beta-Si$_3$N$_4$ (P6$_3$/m, No. 176), selenium replacing nitrogen, charge +2, spin 1/2, on the N site with 3 Si at a mean 1.73 Å, about C3h symmetry, nucleus: Se with 3 Si at 2.25 Å, part of the defect and with the most spin by hybrid DFT (HSE06) → net spin on the atom (in its Voronoi cell) 0.531 electrons, net s spin on the atom (in its PAW sphere) 0.012 electrons, net p spin on the atom (in its PAW sphere) 0.396 electrons, net d spin on the atom (in its PAW sphere) -0.002 electrons
tetragonal rutile SnO$_2$, cadmium replacing tin, charge +1, spin 3/2, about C1 symmetry, nucleus: Sn with 6 O at 2.05 to 2.07 Å, 3.77 Å from the atom with the most spin, mean of 2 alike by DD-PBE0 on HSE06 geometries → net spin on the atom (in its Voronoi cell) -0.002 electrons
HfZrO4 (Pc), Pt on Hf's site, polar orthorhombic phase, Hf and Zr in alternate (001) planes, charge -3, spin 1/2, about C1 symmetry, nucleus: Pt with 3 O at 2.00 to 2.26 Å, 1 Zr at 2.77 Å and 1 Hf at 2.94 Å, part of the defect and with the most spin by hybrid DFT (HSE06) (remark: this charge is never the stable one) → net spin on the atom (in its Voronoi cell) 0.666 electrons, net s spin on the atom (in its PAW sphere) 0.039 electrons, net p spin on the atom (in its PAW sphere) 0.005 electrons, net d spin on the atom (in its PAW sphere) 0.577 electrons
4H-SiC (P6$_3$mc, No. 186), complex formed by magnesium replacing silicon and nitrogen replacing carbon, 4H polytype, charge +1, spin 1, on the hexagonal site of C and the quasi-cubic site of Si, about Cs symmetry, nucleus: Si with 4 C at 1.85 to 1.88 Å, 1.85 Å from the atom with the most spin, mean of 2 alike, the lower in isotropic coupling's size of 2 such by hybrid DFT (HSE06) → net spin on the atom (in its Voronoi cell) 0.004 electrons, net s spin on the atom (in its PAW sphere) -0.003 electrons, net p spin on the atom (in its PAW sphere) -0.004 electrons, net d spin on the atom (in its PAW sphere) 0.009 electrons
alpha-Ge, substitutional ruthenium, at the measured lattice, charge -1, spin 1/2, about C3v symmetry, nucleus: Ge with 4 Ge at 2.45 Å, 6.23 Å from the atom with the most spin, mean of 3 alike by r2SCAN on HSE06 geometries (remark: sensitive to the k-mesh) → net spin on the atom (in its Voronoi cell) 0.024 electrons
orthorhombic HfO$_2$ (Pca2$_1$, No. 29), complex formed by strontium replacing hafnium and tantalum replacing hafnium, charge -2, spin 1/2, about C1 symmetry, nucleus: Ta with 7 O at 1.90 to 2.30 Å, part of the defect and with the most spin by PBEsol on HSE06 geometries (remark: the electron may be partly the host's own) → net spin on the atom (in its Voronoi cell) 0.604 electrons
monoclinic ZrO$_2$ (P2$_1$/c, No. 14), technetium replacing zirconium, charge 0, spin 3/2, about C1 symmetry, nucleus: Zr with 7 O at 2.05 to 2.26 Å, 3.19 Å from the atom with the most spin by hybrid DFT (HSE06) → net spin on the atom (in its Voronoi cell) 0.003 electrons, net s spin on the atom (in its PAW sphere) 0.003 electrons, net p spin on the atom (in its PAW sphere) 0.001 electrons, net d spin on the atom (in its PAW sphere) 0.001 electrons
anatase TiO$_2$ (I4$_1$/amd, No. 141), vanadium replacing titanium, charge 0, spin 1/2, about Cs symmetry, nucleus: V with 6 O at 1.77 to 2.08 Å, part of the defect and with the most spin by hybrid DFT (HSE06) → net spin on the atom (in its Voronoi cell) 0.973 electrons, net s spin on the atom (in its PAW sphere) 0.006 electrons, net p spin on the atom (in its PAW sphere) 0.008 electrons, net d spin on the atom (in its PAW sphere) 0.960 electrons
monoclinic InGaZnO$_4$ (P2/m, No. 10), rhodium replacing gallium, Ga and Zn ordered in rows, charge -1, spin 1/2, about Cs symmetry, nucleus: Rh with 5 O at 2.07 to 2.25 Å, part of the defect and with the most spin by DD-PBE0 on HSE06 geometries → net spin on the atom (in its Voronoi cell) 0.811 electrons
BN (F-43m), C on B's site next to Mg on B's site, charge +1, spin 1/2, about Cs symmetry, nucleus: C with 4 N at 1.44 to 1.52 Å, part of the defect, 4.3 Å from the atom with the most spin by r2SCAN on HSE06 geometries → net spin on the atom (in its Voronoi cell) 0.001 electrons
zircon-type HfSiO$_4$, complex formed by phosphorus replacing silicon and titanium replacing hafnium, charge -3, spin 1, about C1 symmetry, nucleus: Si with 4 O at 1.60 to 1.63 Å, 3.49 Å from the atom with the most spin by DD-PBE0 on HSE06 geometries → net spin on the atom (in its Voronoi cell) 0.005 electrons
cubic Y$_2$O$_3$ (Ia-3, No. 206), complex formed by hafnium replacing yttrium and an oxygen interstitial, charge 0, spin 1/2, on the Y site with 6 O at a mean 2.28 Å, about C1 symmetry, nucleus: Hf with 7 O at 2.11 to 2.23 Å, part of the defect, 2.11 Å from the atom with the most spin by hybrid DFT (HSE06) (remark: this charge is never the stable one) → net spin on the atom (in its Voronoi cell) -0.015 electrons, net s spin on the atom (in its PAW sphere) -0.001 electrons, net p spin on the atom (in its PAW sphere) -0.001 electrons, net d spin on the atom (in its PAW sphere) -0.014 electrons